First-principles data

## (10-11) Cs1 La1 O2 surface (R-3m)
r2SCAN+rVV10 results
surface energy σ: 0.71 J/m2

## Mg1 N2 Ta1 (P6<sub>3</sub>/mmc)
r2SCAN meta-GGA results
density ρ: 9.14 g/cm³
cohesive energy: 5.95 eV per atom